First-principles data

Cd2OS (I-42d), P substituting for S, 25% P
functional: r2SCAN meta-GGA
computed HOMO-LUMO gap: 0.000 eV

ZrPdSi (Pnma), Li incorporated on the Pd sublattice (Li$_{\mathrm{Pd}}$), substitution level 1/8
functional: r2SCAN+rVV10
computed HOMO-LUMO gap: 0.000 eV

GaSBr (Pmn21), Pb substituting for Ga, 1 in 8
functional: M05-2X
computed HOMO-LUMO gap: 3.125 eV
cell spin magnetic moment: 1 μB
max. atomic spin moment m$_{s}$: 0.298 μB

scrutinyite (PbO$_{2}$), Fe incorporated on the Pb sublattice (Fe$_{\mathrm{Pb}}$), substitution level 1/8
functional: rVV10
remark: doubtful: the moment doesn't fit the electron count, so bands are partly filled on this k-mesh
computed HOMO-LUMO gap: 0.000 eV

In$_{8}$PAs$_{3}$Sb$_{4}$ (R3m), neutral Sb on the As site (Sb$_{\mathrm{As}}$) (site 2 of 3), calculated in a cell of 48 atoms
functional: HSE06 hybrid DFT
remark: doubtful: the k-mesh, or the interpolation on it, may be too coarse
computed HOMO-LUMO gap: 0.058 eV

Cu$_{2}$CdGeSe$_{2}$Te$_{2}$ (C2), Pb incorporated on the Ge sublattice (Pb$_{\mathrm{Ge}}$), substitution level 1/4
functional: PBE0
computed HOMO-LUMO gap: 0.986 eV

Mg$_{2}$RuFeO$_{6}$ (R3)
functional: r2SCAN meta-GGA
remark: doubtful
computed HOMO-LUMO gap: 0.572 eV

chalcopyrite MgGeAs$_{2}$, vanadium incorporated on the Mg sublattice, substitution level 1/10
functional: HSE06 hybrid DFT
computed HOMO-LUMO gap: 0.995 eV
cell spin magnetic moment: 3 μB
max. atomic spin moment m$_{s}$: 2.503 μB

LiCaSb (Pnma), Ni incorporated on the Li sublattice (Ni$_{\mathrm{Li}}$), substitution level 1/8
functional: HSE06 hybrid DFT
computed HOMO-LUMO gap: 0.869 eV
max. atomic spin moment m$_{s}$: 0.936 μB

W$_{3}$MoS$_{5}$Te$_{3}$ (Pm), neutral vacancy on the S sublattice (V$_{\mathrm{S}}$) (site 1 of 5), calculated in a cell of 24 atoms
functional: rVV10
computed HOMO-LUMO gap: 0.000 eV

Nb$_{3}$S$_{5}$ (P1), neutral vacancy on the S sublattice (V$_{\mathrm{S}}$) (site 5 of 10), calculated in a cell of 32 atoms
functional: HSE06 hybrid DFT
computed HOMO-LUMO gap: 0.168 eV

Mo$_{2}$SSe$_{2}$Te (P$\bar{6}$m2), neutral Mo on the Se site (Mo$_{\mathrm{Se}}$) (site 1 of 2), calculated in a cell of 36 atoms
functional: HSE06 hybrid DFT
remark: doubtful: the run may have ended in a false, metastable or unconverged electronic or spin state
computed HOMO-LUMO gap: 0.000 eV
cell spin magnetic moment: 0.500 μB
max. atomic spin moment m$_{s}$: 0.204 μB